DFT results

We ran harmonic transition-state theory on optB88-vdW//rev-vdW-DF2 on the cleavage of HCl* to Cl* + H* on Mo(110) with a preadsorbed C adlayer of areal density 5.3 nm⁻² (1.12 nm² cell) (remark: the same calculation in rev-vdW-DF2 missed its lab check on clean surfaces' barriers; an adsorbed state may be short-lived; the layer has a lower arrangement that the search missed; the saddle is mainly another motion than the bond's breaking) and found that its log10 of the forward rate constant in s⁻¹ at 200 °C is 12.5, its log10 of the forward rate constant in s⁻¹ at 300 °C is 12.5 and its log10 of the forward rate constant in s⁻¹ at 400 °C is 12.6.

When decomposition of adsorbed SiFCH$_{3}$ to adsorbed CH$_{3}$ and adsorbed SiF on the Ir(111) surface is calculated with harmonic transition-state theory on rev-vdW-DF2 (remark: this method missed its lab check on barriers), the log10 of the forward rate constant in s⁻¹ at 200 °C is 7.9, the log10 of the forward rate constant in s⁻¹ at 300 °C is 8.6, the log10 of the forward rate constant in s⁻¹ at 400 °C is 9.1 and the log10 k$_{b}$ (s⁻¹ per site, unit coverages) at 300 °C is 7.0.

We ran harmonic transition-state theory on RPBE//rev-vdW-DF2 on Al(CH$_{3}$)$_{3}$* → Al(CH$_{3}$)$_{2}$* + CH$_{3}$* on Ru(0001) with 5.9 CH$_{3}$/nm² preadsorbed (1.02 nm² cell) (remark: the layer rearranges into a higher form than its reference, and a lower one may exist; may be too fast, as any rise to the separated fragments isn't counted; the reactant is unbound in this method, so this means little) and found that its log10 of the forward rate constant in s⁻¹ at 200 °C is 10.3, its log10 of the forward rate constant in s⁻¹ at 300 °C is 10.9 and its log10 of the forward rate constant in s⁻¹ at 400 °C is 11.3.

When the elementary reaction Rh(acac)3(ads) + O(ads) → Rh(CH$_{3}$C(O)CHC(CH$_{2}$)O)(acac)2(ads) + OH(ads) on the Rh(211) surface (acac: acetylacetonate) is calculated with harmonic transition-state theory on r2SCAN+rVV10//rev-vdW-DF2 (remark: the same calculation in rev-vdW-DF2 missed its lab check on barriers; the slab's lower magnetic state isn't used), the log₁₀(k$_{1}$/s⁻¹), forward step, per site with θ = 1 for each adsorbed reactant, T = 200 °C is 4.4, the log₁₀(k$_{1}$/s⁻¹), forward step, per site with θ = 1 for each adsorbed reactant, T = 300 °C is 5.6, the log₁₀(k$_{1}$/s⁻¹), forward step, per site with θ = 1 for each adsorbed reactant, T = 400 °C is 6.5 and the log10 k$_{b}$ (s⁻¹ per site, unit coverages) at 300 °C is -14.2.